compound  case  method  remark  result
an O vacancy near the interface of amorphous SiO2 on β-Ga2O3(-201)  6.1 Å into the β-Ga2O3 from interface 1, at a site bonded to 4 Ga  r²SCAN  one site in one model; not converged with the cell's size; the same calculation in HSE06 missed its lab check  transition level above valence band of β-Ga2O3 (+2/0) 2.40 eV
oxygen vacancy near the a-Al$_2$O$_3$/β-Ga$_2$O$_3$($\bar{2}$01) interface  5.0 Å into the amorphous Al2O3 from interface 1, at a site bonded to 3 Al  r²SCAN  one site in one model; one charge is only metastable; the same calculation in HSE06 missed its lab check  transition level above valence band of β-Ga2O3 (+1/0) 3.29 eV